DFT results

With r²SCAN+rVV10, we obtain for a free-standing (010) film of 6 cation layers cut from polar orthorhombic (Pca21) HfO2 (polar axis c, with 2 H2O taken up on each face per 26 Å² cell) (remark: this method missed its lab check; the bare film is only metastable) an energy change from the bare film (per H2O taken up, negative if favorable) of -2.027 eV.